α-cristobalite SiO2(101) with 4.9 single silanols per nm², band of the symmetric N-C stretch of CH3 bonded to N (2 modes per cell) at the reacting site after the step O-H* + HfCp(NMe2)3 → O-Hf(C5H5)(NMe2)2* + HNMe2, 1.6 nm² cell by GGA-PBEsol (remark: such values missed their lab check in r2SCAN+rVV10; the product may have lower forms) → intensity-weighted mean harmonic frequency 938 cm-1